Simulation summary

formula, theory, result
"NV defect in the −1 charge state in zinc-blende SiC with carbon in the side position and tin in the back position at a strain of (+0.5%, +0.5%, 0%)", VASP (PBE), ZFS parameter D 1087 MHz; E 600 MHz; ¹³C isotropic hyperfine constant a at the C1 site 49.3 MHz
"NV defect in diamond (charge state −1, back Ge) with strain components (+1.8, −0.2, 0) in percent", "Our DFT code (PBE, 216 sites)", ZFS parameter D 1958 MHz; ¹³C isotropic hyperfine constant a at the C1 site 143 MHz; ¹³C anisotropic hyperfine parameter b (C1 site) 26.3 MHz
"SV⁰ in 3C-SiC at (−1.4, +0.4, +1)% strain", VASP (PBE), ZFS parameter D 1671 MHz; E 45.1 MHz